compound	space group	case	functional	remark	result
trigonal indium gallium aluminum antimonide In4GaAlSb6	#156	neutral V_In center (site 1 of 4), cell size N_atoms = 36	r2SCAN meta-GGA	-	mean outward shift of the defect site's first shell of neighbours -0.363 Å; largest shift of a host atom 0.410 Å
Mo5RuIrAl	Pmm2	neutral Ir vacancy, 32-atom cell, from the pure elements	MACE-MPA-0 (machine-learned potential)	-	defect formation energy 2.9 eV
monoclinic La6AuGa intermetallic	#12	Li_Au center, on 1 of 4 sublattice sites	r2SCAN meta-GGA	-	mean distance from the doped site to its 8 nearest neighbours 3.340 Å
tetragonal Pd20Ag3Au intermetallic	#139	-	r2SCAN meta-GGA	-	theoretical band gap 0.0 eV
TiAl3N4	I4/mmm	neutral Al-on-Ti antisite, 40-atom cell, from the pure elements	PET-OMat-S (machine-learned potential)	-	defect formation energy -0.1 eV
hexagonal IrNi5 intermetallic	#189	(10-10) face, film thickness 15.0 Å	DFT-LDA	-	work function 4.8 eV
tetragonal YAlSn2 intermetallic	#123	neutral V_Sn center, cell size N_atoms = 32	r2SCAN+D3(BJ)	-	density of states within about 0.4 eV of the Fermi level 0.440 states/eV per atom
Si5GeSn4	C2	-	AK13	-	theoretical widest gap near the Fermi level 0.706 eV; theoretical gap between filled and empty levels 0.706 eV
Zr2NbCN2	P-3m1	-	DFT (PBEsol)	-	energy of formation -1.4 eV per atom
monoclinic Ag5Cu6Al intermetallic	#8	neutral V_Ag center (next to 5 Ag, 2 Al and 5 Cu), cell size N_atoms = 36	HSE06 hybrid DFT	-	density of states within about 0.4 eV of the Fermi level 0.222 states/eV per atom
tetragonal CaSc2Pt3 intermetallic	#123	Co_Pt center (14-fold site), on 1 of 12 sublattice sites	PET-OMat-S (machine-learned potential)	-	substitution energy 1.9 eV
monoclinic B4P2AsSb	#8	Sn_As center, on 1 of 4 sublattice sites	r2SCAN meta-GGA	-	substitution energy 2.0 eV
monoclinic Ca6SeTe5	#12	-	DFT (PBEsol)	without LO-TO splitting	top optical phonon 228 cm⁻¹
YZr2N3	I4/mmm	-	DFT (PBEsol)	-	volume 13 Å³ per atom
trigonal Cd5ZnSe5Te	#143	As_Se center (site 2 of 3), on 1 of 15 sublattice sites	EV93	-	net spin moment of the cell 0.953 μB; largest spin moment on one atom 0.197 μB
tetragonal lanthanum hafnium arsenide La4HfAs5	#79	-	r2SCAN+SOC	-	theoretical band gap 0.0 eV
tetragonal Ti4CrGa3 intermetallic	#139	-	HSE06 hybrid DFT	-	theoretical band gap 0.0 eV
monoclinic K2AuAsS4	#11	neutral V_K center (11-fold site), vs. pure elements, 32 atoms/cell	HSE06 hybrid DFT	doubtful: it includes the strain energy of another functional's geometry	defect formation energy 4.3 eV
MoPt2Si2Ge	Pmc21	(010) surface, 9.3 Å film	DFT (PBEsol)	-	surface energy 2.7 J/m²
trigonal ordered CsYS1.5Te0.5	#156	(11-20) face, film thickness 8.3 Å	HSE06 hybrid DFT	-	electron affinity 1.4 eV
TiWCu intermetallic	-	(100)-oriented film, film thickness ~8 Å, plane indexed on the ordered lattice, Ni replacing the outermost Cu atoms	HSE12s	-	density of states within about 0.2 eV of the Fermi level 0.568 states/eV per atom
tetragonal MoAl4 intermetallic	#87	(100) face, film thickness 6.5 Å	DFT (PBEsol)	-	surface energy 2.0 J/m²
orthorhombic ordered Mg0.75Cd0.25Se0.25Te0.75	#38	-	r2SCAN meta-GGA	-	hole mass (harmonic mean over directions) 0.423 m_e; shear modulus (Hill average) 14.48 GPa; Young's modulus (Hill average) 38.86 GPa; energy of mixing from Cd4SeTe3 and Mg4SeTe3 in the Amm2 structure 9.368 meV/atom; Poisson's ratio (Hill average) 0.341; longitudinal speed of sound in a polycrystal 3.799 km/s
orthorhombic Ag3Cu7 intermetallic	#47	(110) face, film thickness 8.1 Å	r2SCAN meta-GGA	doubtful: the cells may differ in a second way, such as a distortion that only some of them made, so their differences needn't come from the stated change	distance between the film's outermost nuclei 6.527 Å